compound	space group	system	method	remark	electron effective mass [m₀]	observed
Ba3PbO5	P-43m	-	DFT (r2SCAN)	-	0.51	-
KScC2O6	R-3	same cell size and shape as KTlC2O6	DFT (r2SCAN)	-	1.43	-
C6H6N2O2	Pna21	at 4 GPa	PBEsol+D3(BJ)	-	2.18	-
SeO2	P2_12_12_1	-	MGGAC	doubtful	1.34	-
NiPbCl6	R-3	-	hybrid DFT (HSE06)	-	0.73	-
AsNO	I2_12_12_1	same cell size and shape as PNO	DFT (PBEsol)	-	0.40	-
Y2Si2O7	Fd-3m	+1% [110] uniaxial strain	SCAN	doubtful	1.36	-
W2Mo2SSe7	P3m1	+1% biaxial strain in the (0001) plane	r2SCAN+rVV10	-	0.64	-
β-cristobalite SiO2	I-42d	+2.4% biaxial strain in (100), no Poisson relaxation	DFT (PBEsol)	-	0.55	SiO2 (amorphous): electron mass 0.5 m_e (film, tunnelling effective mass, thermally grown thin oxide, Fowler-Nordheim tunnelling)
LiCrSe2	R-3m	-	OFR2	-	0.85	-
C6H12Te2	P-1	same cell size and shape as C6H12Se2	HSE06+D3	-	1.45	-
CaMgMo2N6	P1	+1% biaxial strain in the (010) plane	DFT (PBEsol)	doubtful: it relaxed to a cell whose proportions differ from the given one's by over 8%	0.73	-
C8H4N2S2	P21/c	-	r2SCAN+D3(BJ)	doubtful	3.68	-
MgHfO3	P4mm	-	rSCAN	-	0.42	-
MgLa2GeO6	R-3	-3% biaxial strain in the (0001) plane	TASK	-	1.29	-
LaYO3	P-6m2	+1.6% biaxial strain in the (0001) plane, other dimensions held	DFT (PBEsol)	-	0.53	-
Rb2AgRhCl6	Fm-3m	-	optB86b-vdW	-	0.41	-
thiourea (CH4N2S)	Pnma	-	HSE06+D3	-	1.34	-
zinc-blende CdS	F-43m	+1.5% shear strain between [110] and [001]	LDA (VWN)	-	0.09	unstrained CdS (wurtzite, zincblende): electron mass 0.21 m_e (300 K)
α-As2Te3	C2/m	-	r2SCAN+D3(BJ)	-	0.14	electron mass 0.36 m_e (300 K)
Ga2S3	I4_1md	-2% [001] uniaxial strain	PBEsol+D3	doubtful	0.55	-
ZnAl4As4Te	R3m	-	DFT (PBEsol)	-	0.34	-
Na3PSe4	Pmn2_1	-	DFT (r2SCAN)	-	0.49	-
S	P3_221	(11-20) plane strained biaxially by +4.5%	TASK	doubtful	0.73	-
CdSiP2	I-42d	(001) plane strained biaxially by +0.75%	DFT (r2SCAN)	-	0.35	-
Pd2PtHg2O8	C2/m	-	DFT (r2SCAN)	-	1.12	-
Ca2Ga2O5	Ima2	(001) plane strained biaxially by +1%	DFT (PBEsol)	-	0.30	-
ZnS	P3m1	-	DFT (r2SCAN)	-	0.20	ZnS (phase not stated): electron mass 0.28 m_e (at Γ)
O1-NiO2	-	strained +1.12% in shear between [11-20] and [1-100]	HSE06+D3	doubtful	0.85	-
Br	Cmce	under 1 GPa	r2SCAN+D3(BJ)	doubtful	3.98	-
Ca2Sn4Se3S3	P2/m	-	DFT (PBEsol)	doubtful: the gap is so narrow that the bands may be inverted	0.16	-
BaSiO3	R-3m	+0.75% biaxial strain in the (0001) plane	DFT (PBEsol)	-	0.41	-